Calculated properties

crystal; space group; system; method; remark; result
SnSSe; C2/m; nanosheet, layer number N = 1; PBEsol+D3(BJ); -; electron affinity 5.18 eV
(110) GdAu2In surface; Fm-3m; film 7.3 angstroms in thickness; PBEsol; -; magnetic moment 1.78 μ_B/atom
AuCu6In; P-6m2; neutral V_Cu (site 1 of 2), vs. pure elements, 24 atoms/cell; SCAN+rVV10; doubtful: it includes the strain energy of another functional's geometry; defect formation energy 0.82 eV
(100) CaZn2GaAl surface; I-4m2; film 8.1 angstroms in thickness; r²SCAN; doubtful; DOS near E_F (about ±0.2 eV) 0.388 states/eV per atom
(100) Mg3Si2 surface; P4_32_12; film 10.4 angstroms in thickness; PET-MAD-S 1.6 (machine-learned potential); -; γ_surf 0.70 J/m2
LaRhGa3; I4mm; (100) surface, 6.4 Å film; HISS; doubtful: it includes the strain energy of another functional's geometry; γ_surf 1.27 J/m2
In15PdSb16; I-43m; -; LDA; doubtful; largest local magnetic moment (spin contribution) 0.002 Bohr magnetons
(11-20) SrLaTeSe surface; R3m; film 11.0 angstroms in thickness; PET-OMat-S (machine-learned potential); -; γ_surf 0.62 J/m2
InAl5As6; C2; neutral V_As (next to 3 Al and 1 In), 48 atoms/cell; LDA; doubtful; "M_tot per cell 0.002 Bohr magnetons; largest local magnetic moment (spin contribution) 0.000 Bohr magnetons"
Sc4Ag2LiMg; Amm2; -; r²SCAN; -; average volume per atom 20.8 Å³ per atom
VS; Pnma; (110) surface, 6.9 Å film; r²SCAN; -; γ_surf 1.31 J/m2
Cs2Tl3Cl5; C2/m; (010) surface, 9.1 Å film; HSEsol; -; calculated direct band gap 4.518 eV
RbPd2F5; Imma; neutral V_F (site 2 of 2), vs. pure elements, 32 atoms/cell; PBEsol; doubtful: the cell isn't fully relaxed; defect formation energy 2.79 eV
Ba2BiNbO6; C2/c; Zr_Bi, on 1 of 4 sublattice sites; r²SCAN+rVV10; -; "M_tot per cell 1 Bohr magnetons; largest local magnetic moment (spin contribution) 0.381 Bohr magnetons"
MnFe2Pt; I4/mmm; (100) surface, 7.2 Å film; HSE06; "not the ground state; doubtful: it includes the strain energy of another functional's geometry"; γ_surf 1.64 J/m2
Pd2Te3; R-3m; neutral Pd-on-Te antisite (3-fold site), 35-atom cell, Pd-rich; HSE06; doubtful: it includes the strain energy of another functional's geometry; defect formation energy -0.44 eV